Computed values

DFT (r2SCAN) run on AgCuCl2 in No. 156, -1.2% biaxial strain in the (0001) plane finished: computed smallest direct gap = 0.582 eV
PBE+U run on Gd8CoHg3 in No. 186 finished: energy of formation = -0.3 eV per atom